* bare TiN(100), trimethylgallium adsorbed on a full inhibitor layer of aniline (bound by aniline → C6H6N* + ½ H2; 4.5 per nm²), 1.78 nm² cell: transition-state theory on rev-vdW-DF2//r2SCAN+rVV10 (remark: not checked against measurements; with estimated vibrations) log10[k_des,mol (s⁻¹)] at 150 °C 12.9
* clean tungsten (110) surface, (cyclopentadienyl)tris(dimethylamido)hafnium adsorbed on a full inhibitor layer of butanethiol (bound by BuSH → C4H9S* + ½ H2; 6.1 per nm²), less one molecule per cell,, 1.48 nm² periodic slab model: transition-state theory on r2SCAN+rVV10 (remark: not checked against measurements; the reference layer relaxed to a lower form; with estimated vibrations) log10[k_des,mol (s⁻¹)] at 150 °C 12.8